Formula; Space group; Case; Functional; Remark; Result
clean Cu(111) surface; -; "tricarbonyl(trimethylenemethane)ruthenium adsorbed on a full inhibitor layer of butanethiol (bound by BuSH → C4H9S* + ½ H2; 6.1 per nm²), simulation cell cross-section 1.48 nm²"; optB88-vdW//r2SCAN+rVV10; not checked against measurements; adsorption energy for molecular (undissociated) adsorption, negative if favourable -0.44 eV
bare Ru(0001); -; "reaction Hf(NMe2)4 → C8H23HfN4* + H* (by C-H scission; Hf(NMe2)4 = tetrakis(dimethylamido)hafnium) at a full inhibitor layer of butanoic acid (bound by nPrCOOH → C4H7O2* + ½ H2; 6.3 per nm²), less one molecule per cell,, 1.57 nm² cell"; r2SCAN+rVV10; not checked against measurements; "TS energy relative to separated reactants 1.68 eV; activation barrier from the adsorbed state 2.28 eV; change in transition-state energy on inhibition, inhibited minus uninhibited, most favourable site on each surface 5.25 eV"
gas-phase reaction Zr(NMe2)3(OMe) → Zr(NMe2)2(OMe) + NMe2; -; -; a collision-limit estimate on PBE0-D3(BJ); not checked against measurements; "upper-bound log10 k(p→∞) at 200 °C, with k in s⁻¹ -18.6; upper-bound log10 k(p→∞) at 300 °C, with k in s⁻¹ -11.9; upper-bound log10 k(p→∞) at 400 °C, with k in s⁻¹ -7.1"
amorphous Si3N4 surface with 4.3 NH2 nm⁻² and 4.3 NH nm⁻²; -; "tetrakis(ethylmethylamido)hafnium adsorbed on a full inhibitor layer of acetic acid (bound by AcOH + NH2* → C2H3O2* + NH3; 4.3 per nm²), A = 1.16 nm², P = 10 Pa"; transition-state theory on optB88-vdW//r2SCAN+rVV10; "not checked against measurements; crowded by its periodic images; one patch of a glass that a learned potential made; the slab has a lower form; with estimated vibrations"; log10 θ_mol,eq (fractional, non-reactive) at 250 °C -5.0
surface dissociation of OH* to H* + O* on Mo(110) precovered by oxygen (10.7 atoms nm⁻²); -; cell cross-section 1.12 nm^2; harmonic transition-state theory on RPBE//rev-vdW-DF2; "the layer rearranges into a lower form than its reference; the layer has a lower arrangement that the search missed"; log10 of the reverse rate coefficient in s⁻¹ per surface site at 300 °C, for unit coverages of the reacting species -1.4
a free-standing (111) film of 2 cation layers cut from polar orthorhombic (Pca21) ZrO2; -; polar axis c, with 4 × (O replaced by 2 F) on each face per 46 Å² cell, faces named by its polarization as cut; HSE06 on r2SCAN+rVV10 geometries; not checked against measurements; energy of the parent bulk crystal relative to the bulk monoclinic (P21/c) phase 62.7 meV per cation
gas-phase DEA reaction SiH(NCO) + e⁻ → Si(NCO) + H⁻; -; -; CCSD(T)//ωB97X-D3(BJ); not checked against measurements; minimum energy thermochemically required for the reaction at 0 K 2.40 eV
O vacancy in amorphous In–Zn–O with a cation ratio In:Zn of 1:5; -; average over sites, Fermi energy at the conduction band bottom, with respect to ½O2; HSE; "a learned potential made the glass; not checked against measurements"; formation energy in charge state +2 2.72 eV
SiO2 on strain-free, (001)-oriented Si0.25Ge0.75; -; "Ge atom (bonded to 1 Si at 2.40 Å and 3 Ge at 2.44 to 2.45 Å; 9.0 Å into the Si0.25Ge0.75 from the interface) in a stack"; r2SCAN ΔSCF on HSE06 geometries; "atoms' shifts narrowly missed their lab check; one small model of the interface; the alloy is an ordered stand-in"; ΔE_B(Ge 2p) referenced to the average line position inside the Si0.25Ge0.75 0.00 eV
wurtzite AlN alloyed with Sc at 8.33% of the cation sites; -; (0001) film, -3% epitaxial strain, one Al44Sc4N48 SQS supercell, single-domain state; r²SCAN; not checked against measurements; "stress-form piezoelectric constant (e33) 1.06 C/m²; stress-form piezoelectric constant (e31) -0.76 C/m²; stress-form piezoelectric constant (e15) -0.51 C/m²; effective thin-film piezoelectric coefficient e31,f -1.07 C/m²"
a-InGaZnO4 cooled at a rate of 3 × 10¹² K/s; -; "Ga atom (bonded to 4 O; 3.33 Å from the defect) at an O vacancy holding two H (charge +2; as one H on metal and a hydroxyl; the missing O was bonded to 2 In and 1 Ga; nearest metals Ga at 1.9 Å, In at 2.0 Å, In at 2.3 Å, Ga at 3.3 Å and Zn at 3.6 Å)"; HSE06 on r2SCAN geometries; "such values missed their lab check; a learned potential made the glass"; ⁷¹Ga C_Q -14.1 MHz
reaction intermediate of AlCl3 + BH3 → AlHCl2 + BH2Cl (ligand exchange, gas phase); -; S = 0, new bonds formed and old bonds not yet broken; ωB97M-V//ωB97X-D3(BJ); not checked against measurements; enthalpy relative to the separated reactants at 298 K -76.5 kJ/mol
a-In–Ga–Zn–O with cation ratio In:Ga:Zn = 1:1:2; -; "Zn atom (bonded to 3 O and 2 H; to 4 O without the defect; 1.71 Å from the defect) at an O vacancy holding two H (charge 0; as two H on metals; the missing O was bonded to 1 In and 3 Zn; nearest metals Zn at 1.8 Å, In at 2.1 Å, Zn at 2.1 Å, Zn at 2.6 Å and Zn at 3.5 Å)"; r²SCAN; "not checked against measurements; a learned potential made the glass; with the core hole its sign may differ"; "initial-state Zn 1s core-level shift (CLS) from the mean Zn binding energy in the defect-free film 0.48 eV; Zn 1s binding energy shift without final-state effects, relative to the same atom in the absence of the defect 0.71 eV"
amorphous In-Ga oxide (In:Ga = 1:2); -; In atom (bonded to 5 O at 2.02 to 2.18 Å), defect-free, quenched sample 1; HSE06 on r2SCAN geometries; "such values missed their lab check, which had only other elements; a learned potential made the glass"; ¹¹⁵In NMR quadrupolar coupling parameter C_Q 179 MHz
solid Al6(C3H7N)6H6 (C3H7N has SMILES CC(C)[N-2]); -; molecular solid crystallizing in P-1, primitive cell containing 4 formula units; rev-vdW-DF2; -; D_calc 1.173 g/cm³
HfF4(100); -; reaction HfI2* + F* + SiI4(g) → HfI3* + SiFI3(g) at a top Hf atom (originally bonded to 6 F), 1.52 nm² cell; RPBE//r2SCAN+rVV10; "not checked against measurements; a state may be metastable"; ligand-uptake reaction energy 0.74 eV
Co_Al at the Σ3 (111)[1-10] STGB in CsCl-type RuAl; -; areal solute density 1/0.62 nm⁻²; GGA-PBEsol; "not checked against measurements; the fracture surfaces are metastable"; Rice-Wang change in cleavage work per impurity atom (negative when embrittling), impurity at its minimum-energy site on either cleaved surface -0.18 eV
TiO2 (rutile); -; (110) film strained 50% of the way to the lattice of SnO2, space group Ima2, the ideal rutile cell's axes a ≤ b; GGA-PBEsol; "not checked against measurements; the cell is polar, so this may be a frozen ferroelectric's response; its symmetry isn't settled; undoped rutile TiO2 comes out much too soft"; ionic polarization P_ion (nominal charges) 40.0 μC/cm²
aqueous conversion of [Ta(O2)3(H2O)2]⁻ (distorted dodecahedral, singlet, ligand bound by 6 O) to [Ta(HO2)(O2)2(OH)(H2O)]⁻ (dodecahedral, singlet, ligand bound by 5 O and 1 OH, protonated at coordinated O); -; "balanced by liquid water; ligand, in any protonation state: peroxide"; r2SCAN-D4/SMD//B3LYP-D4 with no outer waters; not checked against measurements; standard-state Gibbs free energy change (25 °C) -0.1 kJ/mol
gaseous SiCl3(NHMe)⁺; -; doublet, cation of: trichloro(methylamino)silane; ωB97X-D3(BJ); -; "r(Si-Cl) (center to ligand) 1.988 Å; r(Si-N) 1.839 Å; smallest Cl–Si–Cl bond angle 114 degrees; maximum Cl-Si-Cl angle 115 degrees; smallest Cl–Si–N valence angle 103 degrees; θ_max(Cl–Si–N) 104 degrees"
the reaction Mo((CH3)3CNH)((CH3)3CN)(NH)* → Mo((CH3)3CNH2)((CH3)3CN)N* on Mo/N-terminated β-Mo2N(001); -; -; rev-vdW-DF2; this method missed its lab check; barrier height from the adsorbed reactant to the transition state 2.02 eV
gas-phase formation of In(SiHCl2)(CH3)2 and CH4 from In(CH3)3 and SiH2Cl2 by silylation; -; -; PW6B95-D3(BJ)//ωB97X-D3(BJ); not checked against measurements; enthalpy barrier at 298 K with respect to the free reactants on the singlet potential energy surface 133.7 kJ/mol
alpha-Al2O3; R-3c, no. 167; iron interstitial (Fe_{i}), each chemical potential set to the energy per atom of the pure element; r2SCAN with HSE06 band edges; "a lower state may be missing; not checked against measurements"; "defect formation energy E^f for a mid-gap Fermi level 5.49 eV; most stable charge state with the Fermi level at midgap 2 e"
gas-phase reaction Fe(iPr-fmd)3 → Fe(iPr-fmd)2 + iPr-fmd; -; iPr-fmd: N,N'-diisopropylformamidinato; a collision-limit estimate on ωB97M(2)//PBE0-D3(BJ); "not checked against measurements; a ground state's spin is unsure"; "upper-bound log10 k(p→∞) at 200 °C, with k in s⁻¹ 1.8; upper-bound log10 k(p→∞) at 300 °C, with k in s⁻¹ 5.4; upper-bound log10 k(p→∞) at 400 °C, with k in s⁻¹ 7.8"